Simulation summary

transition-state theory on rev-vdW-DF2//r2SCAN+rVV10 predicts that the reaction Si(nPr)(OMe)3 → SiC5H13O2* + CH2O* + H* (in which further bonds part too; Si(nPr)(OMe)3 = trimethoxy(propyl)silane) on bare Mo(110) (1.12 nm² cell, gas at 10 Pa) (remark: this method missed its lab check on sticking probabilities; the adsorbed molecule has a nearly broken bond; with estimated vibrations) has an Arrhenius activation energy for reaction from the adsorbed state (250 °C) of 0.32 eV and a log10(k/s⁻¹) from the adsorbed state at 250 °C of 10.2. r2SCAN+rVV10 predicts that hydroxylated rutile SnO2(110), with 4.7 terminal OH and 4.7 bridging OH per nm², after adsorbing 1.6 HF per nm² (1.29 nm^2 surface supercell) (remark: from a provisional projection; sensitive to the slab's thickness) has a H-O ICOHP (avg.), added H attached to 1 O of -9.24 eV and a mean BO(H–O) by ICOBI, added H bonded to 1 O of 0.79. DFT-PBEsol gives random substitution of silicon by carbon in CoSi₂ (space group Fm3̄m) (18% of Si sites, equivalent to 12.1 per 100 total lattice sites) (remark: the lattice partly rebuilt itself on relaxing; not fully relaxed) a typical d_NN(C–C) of 3.01 angstrom, a typical distance d(C–Co) to the closest Co atom of 1.91 angstrom, a typical distance d(C–Si) to the closest Si atom of 2.07 angstrom, a typical d_NN(Co–Co) of 2.78 angstrom, a typical distance d(Co–Si) to the closest Si atom of 2.24 angstrom and a typical d_NN(Si–Si) of 2.49 angstrom. r2SCAN+rVV10 predicts that the reaction MoCp2H2 → MoH(C5H5)2* + H* (MoCp2H2 = bis(cyclopentadienyl)dihydridomolybdenum) at a full inhibitor layer of butanethiol (bound by BuSH → C4H9* + S* + ½ H2; 2.7 per nm²), less one molecule per cell, on bare W(110) surface (simulation cell cross-section 1.48 nm²) (remark: the inhibitors move aside, over an unknown barrier) has a reacting Mo-H distance at the transition state of 2.18 angstrom and a reacting H-W distance at the transition state of 1.83 angstrom.